Simulation summary

Q: What does PBEsol give for Nb<sub>3</sub>AsS<sub>6</sub> [P2<sub>1</sub>/m, monoclinic]?
A: The volume is 17.7 Å³ per atom.